{"formula": "β1-Cu3Al", "sg": "#225", "case": "Pd_Al, 25% Pd", "xc": "HSE06", "density of states within about 0.4 eV of the Fermi energy [states/eV per atom]": 0.259}